{"compound": "reduced-density amorphous InGaZnO4 (ρ = 4.75 g cm⁻³)", "system": "O atom (bonded to 2 In and 1 Ga; 2.77 Å from the defect) at interstitial H (charge -1; as a hydroxyl; nearest metals Zn at 2.4 Å, In at 2.6 Å, In at 2.6 Å, In at 2.9 Å and Zn at 3.2 Å)", "method": "HSE06 on r2SCAN geometries", "remark": "such values missed their lab check; a learned potential made the glass; it may ionize in a larger cell; metals trap two of the electrons, and in HSE06 such forms are almost never as stable as charge +1", "¹⁷O quadrupole coupling constant (C_Q) [MHz]": 5.66}
{"compound": "amorphous mixed oxide of indium, gallium and zinc in the atomic proportions 1:3:6", "system": "O atom (bonded to 2 Ga and 2 Zn; 3.26 Å from the defect) at interstitial H (charge -1; as a hydroxyl; nearest metals Ga at 2.3 Å, Zn at 2.4 Å, Zn at 2.7 Å, Zn at 2.8 Å and In at 3.0 Å)", "method": "LAK on r2SCAN geometries", "remark": "such values missed their lab check; a learned potential made the glass; metals trap two of the electrons, and in HSE06 such forms are almost never as stable as charge +1", "¹⁷O quadrupole coupling constant (C_Q) [MHz]": -2.44}